PET-OMat-S (machine-learned potential) predicts that LaLuNiCu (Amm2) has a lowest optical phonon at the zone centre (negative if imaginary) of 82.17 cm⁻¹. PBEsol gives SnPb4SeTe4 (C2/m) a volume of 31.9 Å³/atom. r²SCAN+D3(BJ) predicts that CeHI2 (P63/mmc) has a formation energy of -1.57 eV/atom. MACE-MPA-0 (machine-learned potential) gives SrNi2Zn2 (Fmmm) a highest zone-centre vibration of the computed cell of 196.8 cm⁻¹.